First-principles data

transition-state theory on optB88-vdW//r2SCAN+rVV10 (no better than guessing on published processes) gives the initial uptake of MoO2Cl2 with no inhibitor on bare tetragonal W2N(001), of the β-Mo2N type versus amorphous HfO2 with 6.7 OH per nm² (precursor at 10 Pa) (remark: r2SCAN+rVV10 missed its lab check on sticking probabilities; first steps on ideal surfaces, not a film's selectivity; one patch of a glass that a learned potential made; the slab has a lower form; this approach missed its lab check on selectivity; uptake on W2N(001) may be too high) a log10 of the uptake rate on W2N(001) over that on HfO2 (250 °C) of 0.0, a log10 of the uptake rate on W2N(001) over that on HfO2 (400 °C) of 0.0 and a log10 of the uptake rate on W2N(001) over that on HfO2 (550 °C) of 0.1.